Computed values

| formula | symmetry | case | theory | remark | result | experiment |
|---|---|---|---|---|---|---|
| SnSi₂Ge₃ | #8 | C incorporated on the Ge sublattice (C_Ge) (next to 2 Si and 2 Sn), doped at 1 in 15, biaxially strained by +2.4% in the (001) plane | LAK | doubtful: it includes the strain energy of another functional's geometry | ΔE_sub 2.06 eV | - |
| 4H-Ge (0001) surface | - | 6.7 Å film with H-terminated surfaces | PBE | - | E_vac − E_VBM 4.64 eV | - |
| SnO₂ (0001) surface | #152 | 10.4 Å thick | RPBE | - | E_vac − E_VBM 6.97 eV | SnO2 (P42/mnm): ionisation energy = 7.9 eV |
| WSiGe (010) surface | #65 | 8.0 Å thick | RPBE | - | E_vac − EF 4.27 eV | - |
| ZnHg₂Te₃ | #1 | Bi incorporated on the Te sublattice (Bi_Te) (site 5 of 6), 1 out of 12 | r2SCAN | - | calculated E_LUMO − E_HOMO 0.000 eV | - |
| Mo₃Se₂S₄ | - | neutral S-on-Se antisite defect (S_Se) in a sheet, 36-atom supercell | PBE | doubtful | electron affinity (EA) 4.13 eV | - |
| WMoS2Se2 | P-6m2 | Fe substituting for Mo, 1 in 4 | LAK | doubtful: the moment doesn't fit the electron count, so bands are partly filled on this k-mesh | calculated E_LUMO − E_HOMO 0.000 eV | - |
| NiAs₂O₆ | #162 | neutral native Ni interstitial (Niᵢ), 27-atom supercell | PBE+U | doubtful: the moment doesn't fit the electron count, so bands are partly filled on this k-mesh | calculated widest DOS gap near the Fermi level EF 1.475 eV; calculated E_LUMO − E_HOMO 0.000 eV | - |
| ordered GaSe₀.₅S₀.₅ | #156 | nanosheet, 4-layer | r2SCAN+D3(BJ) | - | average distance from each atom to its closest neighbor 2.392 Å; thickness excluding van der Waals radii 28.34 Å; average layer spacing d_avg 7.892 Å | - |
| SiO₂ | #2 | neutral O vacancy (V_O) (site 2 of 3), 36-atom supercell | PBEsol | - | average outward movement of the atoms coordinating the defect site -0.334 Å; largest atomic shift in the host crystal 0.556 Å | - |
| body-centered cubic Mo (001) surface | - | 9.4 Å thick | PBE | doubtful: it includes the strain energy of another functional's geometry | γ_surf 3.22 J/m² | Mo (bcc, Im-3m): mean surface energy = 2.2 J/m² |
| hcp Zn (101̄0) surface | - | 11.4 Å thick | PBE | - | average distance from each atom to its closest neighbor 2.626 Å; film thickness (nucleus to nucleus) 9.419 Å; minimum atomic pair distance r_min 2.626 Å | - |
| Sc4AlInN6 | Cm | - | PET-MAD-S 1.6 (machine-learned potential) | - | enthalpy of formation -1.65 eV/atom | - |
| GaAl₃Te₂Se₂ | #5 | - | r2SCAN | doubtful: it includes the strain energy of another functional's geometry | enthalpy of formation -0.24 eV/atom | - |
| hexagonal CrSi₂ | - | neutral Cr vacancy (V_Cr), 27-atom supercell | PBE | - | average outward movement of the atoms coordinating the defect site -0.033 Å; largest atomic shift in the host crystal 0.081 Å | - |
| Fe₂O₃ (0001) surface | #167 | 8.8 Å thick | rigid-ion Morse (force field) | - | γ_surf 3.66 J/m² | Fe2O3 (haematite, R-3c): mean surface energy = 1.357 J/m² (surface free energy in vacuo) |